{"compound": "SbTeY₂", "space_group": "R-3m, No. 166", "system": "(11-20) surface, 4.3 Å film", "method": "r2SCAN", "workfunction [eV]": 3.26}
{"compound": "AlMg₂Zn₂", "system": "(100) slab, about 13 Å thick (on the ordered crystal's own axes), with Ca for the outermost Mg", "method": "HISS", "workfunction [eV]": 2.83}
{"compound": "AlV₃", "space_group": "Cmmm, No. 65", "system": "(010) surface, 6.4 Å film", "method": "PBEsol", "workfunction [eV]": 4.74}
{"compound": "LiPbRhZr", "space_group": "F-43m, No. 216", "system": "(110) surface, 6.9 Å film", "method": "rMS-RPBEl", "workfunction [eV]": 3.04}
{"compound": "Co4AgSe8", "space_group": "F-43m", "system": "(001) surface, 5.0 Å film", "method": "r2SCAN", "workfunction [eV]": 5.16}
{"compound": "Pt₄Rh", "system": "(110) slab, about 9 Å thick ({210} on the underlying cubic axes), with Ni for the outermost Pt", "method": "PBEsol", "workfunction [eV]": 5.08}
{"compound": "CaPbZn", "system": "(10-10) slab, about 12 Å thick, with Hg for the outermost Zn", "method": "r2SCAN", "workfunction [eV]": 4.31}
{"compound": "NbTi₈", "space_group": "I4/mmm, No. 139", "system": "(110) surface, 6.1 Å film", "method": "HSE06", "workfunction [eV]": 3.92}
{"compound": "In₂Pd₂Zn", "space_group": "P4/mbm, No. 127", "system": "(100) surface, 3.4 Å film", "method": "r2SCAN", "workfunction [eV]": 4.30}
{"compound": "Ag₃InMg₂", "space_group": "P-3m1, No. 164", "system": "(11-20) surface, 9.4 Å film", "method": "r2SCAN+D3(BJ)-ATM", "workfunction [eV]": 4.12}
{"compound": "Hf₃Se", "space_group": "I-4, No. 82", "system": "(100) surface, 10.8 Å film", "method": "r2SCAN", "workfunction [eV]": 3.33}
{"compound": "C₄TaV₅", "space_group": "C2/m, No. 12", "system": "(100) surface, 6.1 Å film", "method": "r2SCAN+SOC", "workfunction [eV]": 4.27}